formula & space group & theory & formation energy [eV atom⁻¹] \\
\hline
Cu4TlRbCl4I2 & No. 6 & SG4 & -0.70 \\
Ca2TiO3F2 & P4/nmm & HSE06 & -3.53 \\
CoNbSi & No. 166 & r2SCAN & -0.14 \\
ZrW4TaN6 & No. 187 & PBEsol & -0.72 \\
W2Ge3 & No. 12 & r2SCAN & 0.28 \\
V4C2AsSe & No. 187 & r2SCAN+rVV10 & -0.68 \\
Ag3Ga2 & P-3m1 & RPA@r2SCAN & 0.09 \\
CoAu3Sn4 & P-3m1 & r2SCAN & -0.08 \\